First-principles data

cubic SrSe (strontium selenide) (Pm-3m), on the lattice of BaSe
functional: GLLB-SC
theoretical band gap: 3.5 eV
experiment: unstrained SrSe (NaCl type, Fm-3m): band gap 3.81 eV (single crystal, 2 K, indirect, X conduction band to Gamma valence band)

Ca2HfTi3Ir4 (C222)
functional: MACE-MPA-0 (machine-learned potential)
bulk modulus: 111 GPa

trigonal lithium gadolinium antimonide Li$_3$GdSb$_2$ (P-3m1)
functional: PET-OMat-S (machine-learned potential)
remark: without LO-TO splitting
top optical phonon: 383 cm⁻¹

triclinic C$_{15}$H$_{10}$O$_2$ (P-1), at 2 GPa
functional: r2SCAN+D3(BJ)-ATM
theoretical smallest direct gap: 1.732 eV

tetragonal mercury chromium nickel oxide Hg$_5$CrNi$_2$O$_8$ (P4/mmm)
functional: HSE06
density of states within about 0.4 eV of the Fermi level: 0.096 states/eV per atom
spin polarisation near the Fermi level: -42.30 %
largest spin moment on one atom: 2.584 μB

cubic PtSTe (F-43m)
functional: PBEsol
volume: 25 Å³ per atom

rhombohedral HfV$_3$C$_3$Si (R3m), on the lattice of HfTa3C3Si
functional: r²SCAN
mean distance to the nearest neighbour: 2.213 Å
mean distance from the V site to its first shell of neighbours: 2.135 Å

orthorhombic indium gallium arsenide In$_3$GaAs$_4$ (Amm2), +4.5% biaxial strain in the (001) plane
functional: r²SCAN
volume: 30 Å³ per atom

trigonal TaVSSe$_3$ (P3m1), on the lattice of TaSnSSe3
functional: rev-vdW-DF2
net moment: 0.2 μB per atom

tetragonal Pb$_5$S$_2$SeTe$_2$ (I4mm)
functional: r²SCAN
hole mass (harmonic mean over directions): 0.245 m_e
median energy of the optical transitions: 2.804 eV

orthorhombic niobium palladium silicide NbPdSi (Pnma), +1% uniaxial strain along [100]
functional: r²SCAN
density of states within about 0.4 eV of the Fermi level: 0.523 states/eV per atom
energy relative to the unstrained cell: 0.892 meV/atom
uniaxial stress, positive in tension: 1.881 GPa

rhombohedral lutetium aluminum hydride LuAlH$_6$ (R-3m)
functional: r2SCAN+D4
remark: doubtful
hole mass (harmonic mean over directions): 0.463 m_e